Simulation summary

- Si5C2Ge3 in I-4m2, +2% biaxial strain in the (001) plane: DFT (r2SCAN) electronic density of states near the Fermi level (within about 0.2 eV) 0.070 states/eV per atom
- NbTi3Si3Ge in Pm, +1% uniaxial strain along [100]: DFT (PBE) electronic density of states near the Fermi level (within about 0.2 eV) 0.590 states/eV per atom
- L10 NiZn in P4/mmm, +2% biaxial strain in the (001) plane: DFT (PBEsol) electronic density of states near the Fermi level (within about 0.2 eV) 0.424 states/eV per atom, mean carrier speed at the Fermi energy 5.641 10⁵ m/s, strain energy per atom 2.083 meV per atom, mean in-plane normal stress in the tension-positive convention 0.732 GPa
- ZrGe in Fm-3m: optB86b-vdW electronic density of states near the Fermi level (within about 0.2 eV) 0.254 states/eV per atom, mean carrier speed at the Fermi energy 4.621 10⁵ m/s, modulus of rigidity (Hill average) 48.80 GPa, VRH Young's modulus 128.2 GPa, elastic stiffness c11 276.6 GPa, elastic stiffness c12 33.73 GPa
- gamma-titanium monohydride in P42/mmc, at 2.5 GPa: DFT (PBE) electronic density of states near the Fermi level (within about 0.2 eV) 0.580 states/eV per atom, mean carrier speed at the Fermi energy 2.455 10⁵ m/s
- La3Ag3Si2Ge in P-6, biaxially strained by +1% in the (0001) plane, cell otherwise fixed: DFT (PBE) (remark: doubtful) electronic density of states near the Fermi level (within about 0.2 eV) 0.160 states/eV per atom
- elemental silver in C2/m, under biaxial strain of +2.4% in the (001) plane: DFT (LDA) electronic density of states near the Fermi level (within about 0.2 eV) 0.258 states/eV per atom, mean carrier speed at the Fermi energy 14.38 10⁵ m/s, strain energy per atom 5.066 meV per atom, mean in-plane normal stress in the tension-positive convention 1.637 GPa
- Nb in Im-3m: DFT (PBE) electronic density of states near the Fermi level (within about 0.2 eV) 1.542 states/eV per atom, mean carrier speed at the Fermi energy 5.513 10⁵ m/s